DFT results

Within PBEsol on HSE06 geometries, Li on a lattice site in cubic carbon in Fd$\bar{3}$m (charge 0, spin 3/2, about C3v symmetry, nucleus: C with 3 C at 1.49 Å and 1 Li at 1.78 Å, 2.93 Å from the atom with the most spin, mean of 3 alike) is found to have a carbon-13 contact hyperfine coupling of 24.5 MHz, a dipolar ¹³C hyperfine coupling constant T (A∥ = a$_{iso}$ + 2T) of 16.0 MHz and an atomic spin population (Voronoi partitioning) of 0.396 electrons.

An As atom occupying a Si lattice site neighboring a Mg atom occupying a Si lattice site in 4H-silicon carbide (4H polytype, charge +1, spin 1, on the hexagonal site of Si and the quasi-cubic site of Si, about Cs symmetry, nucleus: C with 3 Si at 1.84 to 1.85 Å and 1 Mg at 2.11 Å, 3.49 Å from the atom with the most spin, mean of 2 alike) was studied in r2SCAN on HSE06 geometries (remark: in a test radical the isotropic part was over 25% off the all-electron value), where its carbon-13 contact hyperfine coupling equals 24.5 MHz and its dipolar ¹³C hyperfine coupling constant T (A∥ = a$_{iso}$ + 2T) equals 16.2 MHz.